First-principles data

RuIrBi6 in C2/m by r²SCAN+rVV10 → total DOS at the Fermi energy calculated with SOC 0.58 per eV per atom
Ag6IrCl12 in R-3 by r²SCAN+rVV10 → total DOS at the Fermi energy calculated with SOC 0.50 per eV per atom